First-principles data

At the SOGGA level, the (110) surface of TaNbCo intermetallic (#69) (8.5 Å thick film) shows a N(E) within ~0.2 eV of E_F of 1.127 states/eV per atom.
According to PBEsol, a neutral Ti vacancy in TiTa3Nb2C3 (P3m1) (36-atom cell, from the pure elements) has a defect formation enthalpy ΔH_f of 5.27 eV.
At the PET-OMat-S (machine-learned potential) level, UCs2I2Br4 (#139) shows a highest Γ-point phonon frequency of the simulation cell of 182.3 cm-1 and a mixing enthalpy with respect to Fm-3m Cs2UBr6 and Fm-3m Cs2UI6 of 1.494 meV/atom.
According to r2SCAN, a neutral Ta-site vacancy (V_Ta) (site 2 of 2) in ordered Ta0.625Nb0.375C (#123) (simulation box of 32 atoms) has a N(E) within ~0.4 eV of E_F of 0.306 states/eV per atom.
According to LDA, ScSnGe2 (Cmcm) (remark: doubtful: it includes the strain energy of another functional's geometry) has a heat of formation of -0.33 eV atom⁻¹.
According to PBEsol, a neutral Te-on-Se antisite defect (Te_Se) (site 2 of 2) in Zn6Se5Te (#157) (simulation box of 36 atoms) has a calculated largest E_g near the Fermi energy of 1.063 eV and a calculated E_gap (HOMO-LUMO) of 1.063 eV.
At the HSE06 level, the (100) surface of ordered Zr0.5Ti0.5Si2 (#51) (7.2 Å thick film) shows a work function of 4.36 eV.
At the r2SCAN level, the (100) surface of Ti4FeNi intermetallic (#65) (8.4 Å thick film) shows a surface formation energy of 2.04 J m-2.
According to PBEsol, ScHfIr2 (I4/mmm) has a heat of formation of -0.95 eV atom⁻¹.
At the r2SCAN+rVV10 level, a Sc-on-Ta substitution (Sc_Ta) (next to 5 Se and 1 Te) in ordered TaWSe3.5Te0.5 (#6) (1 out of 4) shows a ΔE_sub of -0.47 eV.
At the r2SCAN level, SrYAuSe3 (P21/m) shows a heat of formation of -1.71 eV atom⁻¹.
At the HSE12s level, ordered Cd0.5Hg0.5Te (#62) shows a calculated E_g (direct) of 1.055 eV.
At the HSE06 level, TiMoAl2 intermetallic (#44) shows a N(E) within ~0.2 eV of E_F of 0.455 states/eV per atom and an average electron speed at the Fermi level of 3.694 10⁵ m/s.
According to r2SCAN, the (110) surface of PtAuAgZn intermetallic (#99) (4.1 Å thick film) (remark: doubtful) has a N(E) within ~0.2 eV of E_F of 0.488 states/eV per atom.
At the r2SCAN level, the (100) surface of dirubidium tetrachlorochromate (#139) (9.9 Å thick film) shows a work function of 3.22 eV.
According to r2SCAN, La3Pd2Sn4 intermetallic (#12) has a V/N of 26.7 Å3/atom.
According to r2SCAN+rVV10, a Fe-on-Co substitution (Fe_Co) in magnesium cobalt phosphide MgCo2P2 (#139) (1 out of 10) has a ΔE_sub of 0.25 eV.
According to r2SCAN, the (101) surface of BaIr2Sn2 intermetallic (#139) (12.5 Å thick film) has a calculated bandgap energy of 0.00 eV.
According to PBEsol, the barium magnesium zinc antimonide Ba3MgZn5Sb6 (#157) has a heat of formation of -0.53 eV atom⁻¹.
At the r2SCAN+rVV10 level, the (110) surface of Ga2GeTe (#122) (16.8 Å thick film) (remark: doubtful: it includes the strain energy of another functional's geometry) shows a surface formation energy of 0.74 J m-2.
According to r2SCAN, a Hf-on-Pt substitution (Hf_Pt) in Cu3Au-type Pt3V (1 out of 24) has a ΔE_sub of -1.29 eV.
At the r2SCAN+D4 level, Te2Se (#186) shows a V/N of 30.6 Å3/atom.
At the PET-OMat-S (machine-learned potential) level, the lanthanum silver antimonide LaAg3Sb2 (#164) shows a heat of formation of -0.42 eV atom⁻¹.
According to vdW-DF2, a neutral Hg-on-Se antisite defect (Hg_Se) (next to 1 Hg and 3 Zn) in Zn3Hg3S4Se2 (#8) (supercell size: 36 atoms, reference: pure elements) (remark: doubtful: it includes the strain energy of another functional's geometry) has a defect formation enthalpy ΔH_f of 2.61 eV.